Simulation summary

Task: estimate the ωB97M-V/SMD//B3LYP-D4 result for the transition state in the aqueous oxidation of the Ge-H bond of GeH(SiH3)2-H (a cluster model of SiGe) by H2O2 with HF (3 further explicit waters, etchant at 1 mol/L, its parts already together, one-step oxidation; at this point: Ge-O forms, H-O forms, Ge-H breaks, O-O breaks and H transfer) (remark: probably too high, as this functional overestimates saddles with a long O-O bond).
Answer: WBI(Ge–H_leaving) 0.65, partial charge on the central Ge from IAO population analysis 0.11 e, IAO atomic charge on the departing H atom 0.03 e and Wiberg index of the developing Ge···O bond 0.12